First-principles data

| Formula | Space group | Case | Functional | Remark | Result |
|---|---|---|---|---|---|
| aqueous conversion of [TiO(CHO2)(OH)(H2O)3] (distorted octahedral, singlet, ligand bound by 1 carboxyl O) to [Ti(CH2O2)(OH)4] (trigonal bipyramidal, singlet, ligand bound by 1 carboxyl O, protonated at carboxyl O) | - | balanced by liquid water; ligand, in any protonation state: formate | LC-ωPBE-D3(BJ)/SMD//B3LYP-D4 with no outer waters | not checked against measurements | standard ΔG at 25 °C 2.6 kJ/mol |
| atomic Cl adsorbed on Ir(111) | - | - | optB88-vdW//rev-vdW-DF2 | the same calculation in rev-vdW-DF2 missed its lab check | adsorption energy ΔE_ads (exothermic negative) -3.12 eV; E_f (vs. HCl(g), H2(g)) -0.92 eV |
| cleavage of bromine from surface-bound SiBr2Cl2, with SiBrCl2 and Br both staying adsorbed, on Mo5Si3(110) terminated by silicon | - | - | rev-vdW-DF2 | this method missed its lab check; DFT didn't follow the whole path | intrinsic activation energy of the surface step, from the adsorbed reactant 0.31 eV; apparent activation energy relative to the gas-phase reactant -0.16 eV |
| polar Pca2₁ phase of Hf0.5Zr0.5O2 with 6.25 cat.% La and compensating vacancies on 1.56% of O sites | - | (111) layer strained biaxially by +1%, random alloy modelled by a single Hf15Zr15La2O63 SQS, no domain walls, long axis as 1 and polarization direction as 3, fluorite taken as the nonpolar reference | r2SCAN+rVV10 | not checked against measurements | e33 piezoelectric coefficient -1.40 C/m2; e31 piezoelectric coefficient -1.99 C/m2; e32 piezoelectric coefficient -1.85 C/m2; e15 piezoelectric coefficient -0.33 C/m2; e24 piezoelectric coefficient 0.63 C/m2 |
| amorphous Al2O3 surface with an OH density of 7.2 nm⁻² | - | reaction benzotriazole → C6H4N3* + H* (by N-H scission), 1.11 nm² surface unit cell | r2SCAN+rVV10 | not checked against measurements; one patch of a glass that a learned potential made; other bonds change too; the slab has a lower form | reaction energy from the separated reactants to the adsorbed products -1.11 eV |
| Si-terminated PtSi(011) with subsurface interstitial O | - | axes b < a < c, the most weakly bound atom of an adsorbed layer of 10.1 O atoms/nm² (8 per cell), with the others left on the surface, most stable site up to 2.37 Å deep | rev-vdW-DF2 | a host atom moved far off its site; metastable, as a structure with a displaced host atom lies over 1 eV lower | vertical position of O above the clean surface's outermost atoms -1.49 angstrom; d_min(O–Si) 1.76 angstrom; d_min(O–Pt) 2.14 angstrom; minimum separation between this O and the remaining O adatoms 2.88 angstrom; Bader charge on O -1.47 e |
| cleavage of fluorine from surface-bound AlH2F, with AlH2 and F both staying adsorbed, on Al3Ti(110) terminated by aluminum | - | - | optB88-vdW//rev-vdW-DF2 | this method puts whole depositions too far uphill | reaction energy at infinite separation of the adsorbed species 0.44 eV |
| beta-Si3N4 | P63/m | C-on-Si substitution, charge -3, spin 1/2, about C1 symmetry, nucleus: Si with 4 N at 1.73 to 1.77 Å, 3.03 Å from the atom with the most spin | hybrid DFT (HSE06) | this charge is never the stable one | spin density integrated over the atom's Voronoi cell 0.023 electrons; integrated s spin density inside the atomic PAW sphere 0.002 electrons; spin-up minus spin-down p occupation in the atom's PAW sphere 0.006 electrons; atomic d spin population ρd (PAW sphere) 0.006 electrons |
| shorted metal-ferroelectric-metal structure of Pca2_1 ZrO2(001) with B-terminated ZrB2(0001) as top and bottom electrodes | - | 8 cation planes thick, AlB2-type ZrB2 strained to fit the film, abrupt single-domain model, polarization counted from cubic fluorite, at the interface that the polarization points away from | r2SCAN+rVV10 | not checked against measurements | area-normalized count of contacts between Zr in the film and Zr in the electrode 1.3 per nm²; shortest Zr(film)–Zr(electrode) distance 4.17 angstrom; average Zr(film)–Zr(electrode) contact distance 4.17 angstrom |
| bare TiN(100) | - | reaction Mo(NtBu)2(NMe2)2 → C12H29MoN4* + H* (by C-H scission, with the H going to the surface's N; Mo(NtBu)2(NMe2)2 = bis(tert-butylimido)bis(dimethylamido)molybdenum), 1.78 nm² cell | r2SCAN+rVV10 | not checked against measurements; other bonds change too; the product is barely a minimum | reaction energy from the separated reactants to the adsorbed products -2.49 eV |
| polar Pca2₁ phase of ZrO2 with 9.38 cat.% Mg and compensating vacancies on 4.69% of O sites | - | cell relaxed to zero stress, single Zr29Mg3O61 SQS, all units switched together via the tetragonal structure | DFT (PBEsol) | not checked against measurements; a more distorted form of the stress-free polar phase is lower | E_reversed − E_initial (dopants fixed in place) 13.0 meV per formula unit; switched charge density along c divided by two (Ps) 41.0 μC cm⁻² |
| (101) surface of α-cristobalite SiO2 with 4.9 Q³ silanols/nm² | - | band of the umbrella of SiH3 bonded to O (mixed with the Si-O stretch of O bonded to Hf and Si; antisymmetric Hf-O stretch of O bonded to Hf and Si; the higher in wavenumber of 2 such; one mode per cell) at the reacting site after the step Hf-O-H* + SiH3(NiPr2) → Hf-O-SiH3* + HNiPr2 (earlier: HfCl4 binds at O-H and loses Cl as HCl, then H2O replaces the grafted group's Cl with OH, releasing HCl (three times)), 1.6 nm² supercell | r2SCAN+rVV10 | such values missed their lab check in r2SCAN+rVV10; the product may have lower forms | harmonic frequency ω 1036 1/cm; harmonic frequency with H replaced by D 1016 1/cm |